crystal; space group; case; method; remark; log10 of the nitrogen solubility (atoms per host atom) at 100 °C; log10 of the nitrogen solubility (atoms per host atom) at 400 °C
Nb; #229; N–vacancy complex, vacancies in equilibrium, under 1 bar each of NH3 and H2, if no compound forms; RPBE on rescaled r2SCAN geometries; not checked against measurements; -8.3; -3.4